Relaxed structures from a DFT study of an ordered monolayer of the thiol C6H5F9S (R-SH → RS* + H*, R = 1H,1H,2H,2H-perfluorohexyl, H* on a surface anion) on bare anatase TiO2(101)

They can include metastable forms, forms that only their symmetry keeps from distorting, and reference structures, such as a clean host or a free molecule. Many lattices were held, and may come from another functional. Learned potentials proposed many of the starting structures, and made any amorphous part.

A slab (12 C, 18 F, 10 H, 80 O, 2 S and 40 Ti atoms), relaxed in rev-vdW-DF2 with the first 30 atoms held:
162
Lattice="-7.5501 -10.2475 0 5.6626 -5.1237 0 0 0 42" pbc="T T F"
O -1.89 -13.846 1
O -3.777 -8.722 1
O -0.002 -8.722 1
O -1.89 -3.598 1
O 1.886 -3.598 1
O -3.777 -11.744 1.66
O -0.002 -11.744 1.66
O -1.889 -6.62 1.66
O 1.886 -6.62 1.66
O -0.002 -1.496 1.66
Ti -1.889 -12.252 1.878
Ti -3.776 -7.128 1.878
Ti -0.001 -7.128 1.878
Ti 3.774 -7.128 1.878
Ti 1.886 -2.004 1.878
Ti -1.89 -15.026 2.408
O -5.664 -10.288 2.402
O -1.889 -10.288 2.402
Ti -3.777 -9.903 2.408
Ti -0.002 -9.903 2.408
O -3.777 -5.164 2.402
O -0.002 -5.164 2.402
O 3.773 -5.164 2.402
Ti -1.89 -4.779 2.408
Ti 1.885 -4.779 2.408
O -1.889 -13.2 3.378
O -3.776 -8.077 3.378
O -0.002 -8.077 3.378
O -1.889 -2.953 3.378
O 1.886 -2.953 3.378
O -3.775 -10.334 4.47
O -0.001 -10.34 4.488
O -1.893 -5.211 4.476
O 1.888 -5.211 4.473
O -0.004 -0.092 4.481
Ti -1.884 -13.721 5.317
Ti -3.781 -8.582 5.335
Ti 0 -8.623 5.332
Ti -1.894 -3.456 5.326
Ti 1.89 -3.461 5.338
O -3.773 -13.305 5.393
O -5.665 -8.18 5.402
O -1.888 -8.178 5.392
O 1.887 -8.181 5.396
O -0.004 -3.054 5.395
O -5.663 -11.805 5.972
O -1.889 -11.805 5.978
Ti -3.769 -11.422 6.033
O -3.775 -6.683 5.984
O -0.001 -6.677 5.974
O 3.77 -6.682 5.98
Ti -1.88 -6.312 6.034
Ti 1.874 -6.297 6.037
Ti -0.004 -11.437 6.11
Ti -0.002 -1.195 6.075
O -1.877 -14.747 6.886
O -3.774 -9.623 6.885
O 0.001 -9.619 6.9
O -1.877 -4.5 6.891
O 1.875 -4.498 6.89
O -3.787 -11.833 8.009
O -1.889 -6.711 8.028
O 1.88 -6.705 8.018
O 0 -1.592 8.046
O 0 -11.836 8.054
Ti -1.876 -15.166 8.801
Ti -3.788 -10.029 8.849
Ti -1.892 -4.885 8.81
Ti 0.006 -10.098 8.869
O -1.882 -9.646 8.926
O 1.89 -9.648 8.923
Ti 1.895 -4.903 8.863
O 3.779 -4.519 8.907
O -5.662 -9.656 8.95
O -0.004 -4.526 8.963
O -1.882 -13.277 9.517
O -3.773 -8.165 9.534
O -0.005 -8.154 9.539
O -1.892 -3.036 9.524
O 1.886 -3.037 9.54
Ti -3.756 -12.877 9.559
Ti -1.879 -7.786 9.563
Ti 1.868 -7.748 9.566
Ti -0.003 -2.67 9.694
Ti -5.665 -7.799 9.76
O -3.746 -11.107 10.41
O -1.889 -5.979 10.432
O 1.9 -5.981 10.424
O 0.002 -0.821 10.419
O 0.023 -11.091 10.458
O -3.768 -13.331 11.518
O 1.866 -8.213 11.527
O -5.663 -8.204 11.623
O -1.925 -8.205 11.589
O -0.025 -3.015 11.636
Ti -1.874 -6.279 12.318
Ti 0.036 -1.184 12.312
Ti -3.805 -11.472 12.427
O -1.878 -11.062 12.448
O -5.636 -11.014 12.395
O 3.789 -5.982 12.447
Ti 0.029 -11.579 12.492
Ti 1.927 -6.357 12.462
O -3.756 -6.013 12.512
O 0.012 -5.923 12.466
Ti -1.865 -9.233 13.064
Ti 1.855 -9.136 13.051
Ti 3.793 -4.008 13.052
O -1.908 -4.521 13.192
O -1.91 -14.771 13.283
O 0.014 -9.642 13.273
O 1.928 -4.544 13.303
Ti 0.008 -4.119 13.344
O -3.735 -9.657 13.364
Ti -5.658 -9.228 13.472
O -3.808 -12.626 13.886
O 1.892 -7.52 13.917
O 0.016 -12.591 14.006
O -1.766 -7.488 14.003
O 0.199 -2.247 13.975
H -1.152 -7.173 14.705
H 0.615 -1.739 14.743
F -1.62 -10.366 15.376
H -3.891 -11.439 15.533
S -5.963 -10.241 15.642
S -0.304 -4.807 15.581
H 1.772 -3.557 15.695
H -3.456 -8.833 16.152
C -4.372 -10.83 16.306
H 2.304 -6.007 16.278
F 0.778 -10.877 16.413
C 1.178 -4.139 16.416
F 4.126 -4.238 16.54
C -2.008 -10.282 16.73
C -3.416 -9.729 16.794
F 2.038 -8.568 16.782
F -0.7 -8.29 16.78
C 2.034 -5.248 17.031
H -4.614 -11.5 17.141
F -1.945 -11.563 17.223
H 0.824 -3.45 17.196
C -0.891 -9.478 17.452
C 0.488 -10.218 17.576
C 3.316 -4.657 17.584
F -0.957 -1.463 17.688
H -3.65 -9.415 17.823
H 1.485 -5.754 17.839
C 1.699 -9.281 17.881
F -2.902 -4.904 18.252
F 3.049 -3.536 18.355
C 4.146 -5.619 18.486
F -1.607 -14.271 18.6
F 0.405 -11.13 18.586
F -1.321 -9.18 18.715
F 1.396 -8.424 18.886
F 1.435 -1.325 18.998
C 5.26 -4.936 19.349
F 3.289 -6.241 19.358
C 0.645 -0.795 19.961
F 4.665 -4.291 20.396
F 0.033 -1.803 20.622
F -6.119 -10.366 20.828
